Calculated properties

Q: What does transition-state theory on RPBE//r2SCAN+rVV10 give for the reaction SiHCl2* → SiHCl* + Cl* (decomposition of an adsorbed fragment; the group's Cl moves to a surface Si atom that is three or more bonds from its site, and its Si atom bonds to a surface Si atom that is two bonds from its site) at the two atoms of one dimer (Si-SiHCl2 and Si-H) on otherwise unpassivated Si(001)-(2×1) (periodic surface cell, 2.36 nm²) (remark: r2SCAN+rVV10 missed its lab check on barriers; a state with two lone dangling bonds may have a lower, spin-polarized form)?
A: The log10 of the rate constant of crossing the barrier in s⁻¹ (from the start of the path, 400 °C) is 6.9, the log10 of the rate constant of crossing the barrier in s⁻¹ (from the start of the path, 600 °C) is 8.1, the log10 of the rate constant of crossing the barrier in s⁻¹ (from the start of the path, 800 °C) is 8.9 and the log10 of the rate constant of crossing the barrier in s⁻¹ (from the start of the path, 1000 °C) is 9.5.